[PBEsol] CrFeNi6 (space group P4/mmm), neutral Ni-on-Fe antisite (NiFe), 32-atom cell: density of states within about 0.4 eV of the Fermi level = 1.278 states/eV per atom, spin polarisation near the Fermi level = 4.44 %, net spin moment of the cell = 21.47 μB, largest spin moment on one atom = 2.949 μB
[PBEsol] La12Y3Sc (space group P4/mmm), neutral Y-on-La antisite (YLa) (site 5 of 5), 32-atom cell: density of states within about 0.4 eV of the Fermi level = 1.470 states/eV per atom
[mBEEF] Mo5Sn (space group Cmmm): density of states within about 0.4 eV of the Fermi level = 0.817 states/eV per atom
[r2SCAN] BaPt2As2 (space group I4/mmm), neutral Pt vacancy (4-fold site), 30-atom cell: density of states within about 0.4 eV of the Fermi level = 0.329 states/eV per atom